First-principles data

HgSbTeI [Cm], (010) face, 10.6 Å film
functional: DFT (r2SCAN)
ionization potential: 5.06 eV

CdGePAs [Cc], (010) face, 4.1 Å film
functional: DFT-LDA
ionization potential: 5.63 eV

NiSeO3 [Pnma], (100) surface, 11.7 Å film
functional: hybrid DFT (HSE06)
remark: not the ground state
ionization potential: 7.72 eV

Cs4RuO4 [C2/m], (010) face, 6.6 Å film
functional: DFT-LDA
ionization potential: 0.67 eV